Simulation summary

| Formula | Symmetry | Theory | Shear modulus (Hill average) [GPa] | Young's modulus (Hill average) [GPa] | Elastic constant C11 [GPa] | Elastic constant C12 [GPa] | Elastic constant C13 [GPa] | Elastic constant C33 [GPa] |
|---|---|---|---|---|---|---|---|---|
| Ba2SrV2O8 | R-3m, rhombohedral | PET-MAD-S 1.6 (machine-learned potential) | 32.17 | 85.04 | 108.7 | 52.93 | 59.42 | 172.0 |
| TaTiMoP3 | R3 | PET-OMAD-S (machine-learned potential) | 117.4 | 290.7 | 264.1 | 103.4 | 145.0 | 402.8 |